Simulation summary

r²SCAN on r²SCAN+rVV10 geometries gives a Cl atom (bonded to 3 Pd of the surface) of the adsorbed product of the step MoCl5 → MoCl4* + Cl* on adsorbate-free Pd(111) (adsorbed at a surface density of 0.95 × 10¹⁴ per cm²) (remark: may be in another magnetic state; the product may have lower forms) an initial-state Bader charge of Cl (no core hole) of -0.38 e, a Bader atomic charge q(Cl) in the core-hole final state, hole charge counted of 0.01 e and a Bader electrons gained by the adsorbate upon core-hole creation (overestimates the charge transfer) of 0.69.
r²SCAN+rVV10 gives polar orthorhombic (Pca21) Hf0.5Zr0.5O2 with La on 6.25% of the cation sites and Ta on 6.25% of the cation sites (clamped to the polar phase's (001) plane at 0% biaxial strain, in its own lowest orientation, one quasi-random Hf14Zr14La2Ta2O64 cell) (remark: not checked against measurements) a total energy difference with respect to the Pca2_1 ferroelectric film of 0.0 meV per formula unit.
HSE06 on r²SCAN geometries predicts that a Zn atom (bonded to 4 O; 3.34 Å from the defect) at an O vacancy holding one H (charge +1; as H on metal; the missing O was bonded to 2 Ga and 1 Zn; nearest metals Ga at 1.7 Å, Zn at 2.0 Å, Ga at 2.9 Å, Zn at 3.1 Å and Ga at 3.4 Å) in amorphous Ga-Zn oxide (Ga:Zn = 1:5) (remark: such values missed their lab check; a learned potential made the glass) has a ⁶⁷Zn quadrupolar coupling constant C_Q of -20.6 MHz.
rev-vdW-DF2 on r²SCAN+rVV10 geometries gives one Ne atom in amorphous-phase MgSiO$_{3}$ (site of lowest insertion energy in one supercell, nearest atom of the unperturbed glass 2.7 Å from its center, tightest contact Ne–O 2.83 Å) (remark: not checked against measurements; a learned potential made the glass; bonds of the glass change; counted from a lower form of the glass) a ΔE$_{sol}$ (free gas → dissolved state, negative if exothermic) of -0.06 eV.
r²SCAN+rVV10 predicts that the reaction O-SiCl3* + H2 → O-SiHCl2* + HCl (co-reactant's ligand exchange; following O-H* + SiCl4 → O-SiCl3* + HCl; the grafted Si is bonded to one O of the surface) on α-cristobalite SiO$_{2}$(101) at a hydroxyl coverage of 4.9 nm⁻² (one OH per silanol Si) (1.63 nm² surface cell) (remark: this method missed its lab check on barriers) has an activation energy E$_{a}$ measured from the adsorbed state of 2.20 eV, a saddle-point energy relative to the reactant asymptote of 2.13 eV, a backward activation energy from the adsorbed product complex of 1.43 eV and an overall energy barrier including desorption (largest rise from any state to a subsequent one) of 2.20 eV.
DD-PBE0 on HSE06 geometries gives an osmium atom occupying a gallium lattice site (Os$_{\mathrm{Ga}}$) in α-GaN (charge +2, spin 1/2, about Cs symmetry, nucleus: N with 1 Os at 1.88 Å and 3 Ga at 2.02 to 2.06 Å, 1.88 Å from the atom with the most spin, mean of 2 alike) an isotropic ¹⁴N hfcc of -0.07 MHz, a nitrogen-14 anisotropic hyperfine parameter (A∥ − a)/2 of 4.14 MHz, a quadrupolar coupling constant C$_{Q}$ for nitrogen-14 of 0.81 MHz and a spin density integrated over the atom's Voronoi cell of 0.071 electrons.
PBEsol on rescaled r²SCAN geometries predicts that a free-standing (110) nanofilm (thickness 1.27 nm) of Al$_{3}$Zr in I4/mmm, no. 139 (D0_23 structure, 9-layer slab, both surfaces Al-terminated) (remark: not checked against measurements) has an energy per atom relative to the bulk crystal at 0 K (excess atoms referenced to Al metal) of 0.228 eV atom⁻¹ and a nominal-area surface energy γ (0 K, excess atoms at the chemical potential of bulk Al metal) of 1.36 J/m².
RPBE on rescaled r²SCAN geometries gives boron interstitial migration in V$_{2}$AlC in P6$_{3}$/mmc, no. 194 (remark: not checked against measurements) a migration barrier for 3D diffusion without ZPE correction of 2.50 eV and a migration energy E$_{m}$ for three-dimensional diffusion including r2SCAN ZPE of 2.54 eV.
ωB97M-V/SMD//B3LYP-D4 predicts that the second intermediate in the aqueous cleavage of the Si-O bond of Si(CH3)(OH)2-OSiH3 (a cluster model of a low-k organosilicate) by water (2 further explicit waters, in pure water, associative path; at this point: adduct) has a Wiberg bond index of the Si–O bond to the leaving group of 0.60, an IAO partial charge of the central Si of 1.79 e and an IAO partial charge of the leaving oxygen atom of -1.03 e.
hybrid DFT (HSE06) predicts that a substitutional nitrogen impurity (N_O) in an amorphous oxide of In and Zn in the atomic ratio 1:5 (3-site average, replaced O surrounded by 2 In and 2 Zn) (remark: a learned potential made the glass; not checked against measurements, and a related check on crystals missed; a single hole may be bound too weakly) has an effective U of the defect of -0.27 eV.
RPBE predicts that Si diffusion along the Σ3(112)[1$\bar{1}$0] symmetric tilt GB in bcc W (remark: the same calculation in r2SCAN missed its lab check) has a migration energy of the Si–vacancy pair on W sites along [1$\bar{1}$0] of 1.96 eV and a migration energy of the Si–vacancy pair on W sites along [11$\bar{1}$] of 1.88 eV.
r²SCAN+rVV10//rev-vdW-DF2 gives SiH$_{3}$Br* → SiH$_{3}$* + Br* on the Mo/Si-terminated (110) surface of tetragonal MoSi$_{2}$ (remark: the same calculation in rev-vdW-DF2 missed its lab check; it probably has a faster way to split) an E$_{TS}$ − E$_{IS}$, with the adsorbed reactant as initial state of 0.07 eV and an apparent activation energy relative to the gas-phase reactant of -1.73 eV.
PBEsol on HSE06 geometries gives the vacancy–lanthanum complex (V$_{\mathrm{O}}$–La$_{\mathrm{Hf}}$) in ordered Hf$_{0.5}$Zr$_{0.5}$O$_{2}$ in Pc, no. 7 (polar orthorhombic phase, Hf and Zr in alternate (001) planes, charge +2, spin 1/2, on the O site with 2 Hf and 1 Zr at a mean 2.11 Å, about C1 symmetry, nucleus: Hf with 7 O at 2.01 to 2.24 Å, 2.2 Å from the atom with the most spin) (remark: the defect's images may have set the spin's place) a spin density integrated over the atom's Voronoi cell of -0.010 electrons.
HSE06 + one-dimensional multiphonon theory predicts that Mn on Ti's site in anatase TiO2 in I41/amd (net spin 2 μB at charge +1 and 3 μB at charge 0) (remark: the same atoms are lower as another defect; the spin is unsure; may be a broken-symmetry spin state; other routes probably dominate; such values missed their lab check badly, and real capture can be far faster) has an electron trapping cross-section at 300 K, direct multiphonon mechanism, trap charge +1 before capture of 2e-21 cm², an electron trapping cross-section at 150 K, direct multiphonon mechanism, trap charge +1 before capture of 4.8e-22 cm², an electron trapping cross-section at 450 K, direct multiphonon mechanism, trap charge +1 before capture of 1.1e-20 cm², an electron capture coefficient C$_{n}$ at 300 K by direct multiphonon capture, initial charge state +1 of 2.5e-14 cm³/s and an E$_{a}$ of the electron capture cross section around 300 K, defect initially in charge state +1 of 0.09 eV.
B2GP-PLYP-D3(BJ)//ωB97X-D3(BJ) gives gaseous Mo(CO)5(py) (name: pentacarbonyl(pyridine)molybdenum) (remark: not checked against measurements) a vertical IP of 7.60 eV, an adiabatic ionization potential of 7.39 eV, an electron affinity (vertical) of 0.35 eV, an adiabatic electron affinity of 0.66 eV and an anion vertical electron detachment energy (VEDE) of 0.71 eV.
r²SCAN ΔSCF on r²SCAN+rVV10 geometries gives a C atom (in CH3; bonded to 3 H, and to Ga of the surface) of reacted AlMe2(OiPr) (split into C4H10AlO (on Ga and O) and CH3 (on Ga)) on clean β-Ga$_{2}$O$_{3}$(010) slab (adsorbed at a surface density of 0.73 × 10¹⁴ per cm²) (remark: not checked against measurements; the surface is metastable, as it has a lower form; other products may be lower) a C 1s photoelectron binding-energy shift ΔE$_{b}$, taking C bonded to 3 H and Al in gaseous Me2Al(O-i-Pr) as zero of -0.05 eV, an initial-state part of the C 1s shift (relative to C bonded to 3 H and Al in gaseous AlMe2(OiPr)) of 1.34 eV and a final-state (screening) component of the C 1s core-level shift relative to C bonded to 3 H and one Al neighbour in gaseous dimethylaluminium isopropoxide of -1.39 eV.
hybrid DFT (HSE06) predicts that C on Si's site near the interface of SiO2 on 4H-SiC(1-100) (5.8 Å into the amorphous SiO2 from interface 1, at a site bonded to 4 O) (remark: one site in one model; includes a wider rearrangement of the stack; not converged with the cell's size; its depth differs with its charge; this method missed its lab check) has an ε(+1/0) − E$_{VBM}$, 4H-SiC of 0.01 eV, an ε(+1/0) relative to the conduction band minimum of 4H-SiC, measured downward of 3.13 eV, a trap energy E$_{T}$ − E$_{V}$ for the +1/0 transition, with respect to the a-SiO$_{2}$ valence band of 2.31 eV and a (+1/0) charge transition level below the CBM of amorphous SiO$_{2}$ of 5.16 eV.
r²SCAN with HSE06 band edges gives a zinc interstitial (Zn$_{\mathrm{i}}$) in luzonite Ga$_{0.75}$Al$_{0.25}$As (ordered alloy, elemental reference states for all atomic chemical potentials) (remark: a lower state may be missing; the guest may have taken a host atom's site; not checked against measurements) an energy of defect formation with the Fermi level at the gap centre of 2.32 eV and a defect charge state q (E$_{F}$ at midgap) of 0.00 e.
PBEsol on HSE06 geometries predicts that the nitrogen–germanium complex (N$_{\mathrm{C}}$–Ge$_{\mathrm{C}}$) in C in Fd$\bar{3}$m, no. 227 (charge 0, spin 1/2, about Cs symmetry, nucleus: Ge with 1 N at 1.73 Å and 3 C at 1.77 to 1.79 Å, part of the defect, 2.69 Å from the atom with the most spin) (remark: the isotropic part lacks core polarization) has a ⁷³Ge Fermi contact hyperfine interaction of 0.73 MHz and a uniaxial part (A∥ − A$_{iso}$)/2 of the Ge-73 hyperfine tensor of 0.17 MHz.
r²SCAN+rVV10 predicts that the reaction 1/2 Cl2(g) → Cl(surface) on Rh(111) slab, initially bare, with Cl surface coverage of 1.3 atoms per square nanometre (surface unit cell of 0.75 nm²) (remark: this method missed its lab check; its electronic state is in doubt; r2SCAN+rVV10's magnetism here may be an artefact) has a coverage-averaged reaction energy, 0 → this coverage of -2.44 eV.
r²SCAN+rVV10 gives the reaction Ni(CO)4 → Ni(CO)3* + CO (neutral ligand's displacement) on hydroxylated α-Al2O3(0001), with 15.3 bridging OH per nm² (1.37 nm² cell) a TS distance between the Ni and O atoms that become bonded of 2.79 angstrom, a TS bond length of the Ni–C bond that is cleaved of 2.57 angstrom and a ν$_{i}$(TS), lower bound of 161 cm⁻¹.
r²SCAN with half a core hole predicts that an O atom (neighbours Zn at 1.84 Å (which has 4 O), Zn at 1.85 Å (4 O), Zn at 1.94 Å (4 O)) in amorphous Ga-Zn oxide (Ga:Zn = 1:1) (defect-free, quenched sample 1, 1 eV broadening, energy scale calibrated to ZnO's measured peak) (remark: such values missed their lab check; a learned potential made the glass) has a leading-edge position of the O K-edge XAS at σ$_{abs}$ = 0.25 Mb of 531.65 eV, an O K-edge absorption centroid position in the 528–548 eV window of 538.87 eV, an O K-edge XAS peak position (1st of 4 peaks) of 537.5 eV, an O K-edge XAS peak position (peak 2 of 4) of 539.2 eV, an energy of the 3rd of 4 peaks in the O K-edge XAS spectrum of 541.7 eV and a 4th peak energy in O K-XANES (of 4 peaks) of 544.6 eV.
PBEsol ΔSCF on r²SCAN geometries gives the carbon–boron complex (C$_{\mathrm{N}}$–B$_{\mathrm{N}}$) in h-BN in P6$_{3}$/mmc, no. 194 (at the measured lattice, charge +1, atom: C with 4 B at 1.47 to 1.71 Å, part of the defect) (remark: such values missed their lab check) a ΔE$_{B}$(C 1s) relative to C_N (q = -1) of 5.53 eV.
r²SCAN on HSE06 geometries predicts that C on Si's site next to Mg on Si's site in 4H-SiC in P63mc (4H polytype, charge +1, spin 3/2, on the hexagonal site of Si and the quasi-cubic site of Si, about Cs symmetry, nucleus: C with 3 C at 1.42 to 1.55 Å, part of the defect, 2.71 Å from the atom with the most spin) (remark: in a test radical the isotropic part was over 25% off the all-electron value) has an A$_{iso}$(¹³C) of 0.92 MHz and a b(¹³C) (where A∥ = a + 2b) of -1.19 MHz.